Formula & Space group & Case & Theory & Single-grain lattice thermal conductivity κ$_l$ (a axis, 100 nm grain) [W/mK] & b-axis lattice thermal conductivity of a single 100 nm grain [W/mK] & κ$_L$ along c in a single 100 nm grain [W/mK] \\
\hline
CuO$_2$Rb & No. 63 & for T = 300 K & DFT (r2SCAN) & 1.0 & 1.6 & 11 \\
Ba4GeI4 & C2/m & at 300 K & r2SCAN+rVV10 & 0.48 & 1.1 & 0.54 \\
AuLaOS & No. 67 & for T = 600 K & DFT (r2SCAN) & 1.9 & 2.3 & 0.56 \\
Ga$_3$O$_7$V & No. 160 & for T = 300 K & DFT (r2SCAN) & 3.2 & 3.2 & 2.9 \\
ditantalum pentoxide (Ta$_2$O$_5$) & No. 59 & for T = 300 K & DFT (r2SCAN) & 7.5 & 3.9 & 15 \\
BaMg3(P2O7)2 & P21/c & at 300 K & DFT (r2SCAN) & 2.3 & 1.8 & 2.4 \\
wurtzite aluminium arsenide & - & for T = 600 K & DFT (r2SCAN) & 15 & 15 & 15 \\
calcium magnesium orthosilicate olivine & - & for T = 600 K & DFT (r2SCAN) & 2.3 & 3.4 & 3.5 \\
AuO$_6$Sc$_3$ & No. 2 & for T = 600 K & DFT (r2SCAN) & 3.6 & 3.4 & 2.6 \\
zirconium disulphide (ZrS$_2$) & No. 166 & for T = 300 K & r2SCAN+rVV10 & 8.0 & 8.0 & 1.3 \\
BaV4O9 & P2/c & at 600 K & r2SCAN+U & 1.2 & 2.3 & 2.2 \\
Ca$_2$SrTe$_3$ & No. 71 & for T = 300 K & r2SCAN+rVV10 & 4.1 & 5.0 & 3.4 \\
HfO$_6$SrTe & No. 163 & for T = 600 K & DFT (r2SCAN) & 2.8 & 2.8 & 1.4 \\
SrTeO4 & Pbcn & at 600 K & DFT (r2SCAN) & 1.4 & 0.93 & 1.8 \\
InLaTe$_2$ & No. 38 & for T = 300 K & r2SCAN+rVV10 & 1.4 & 1.6 & 0.64 \\
Bi$_2$CaCs$_2$Eu & No. 115 & for T = 300 K & r2SCAN+rVV10 & 0.91 & 0.91 & 0.50 \\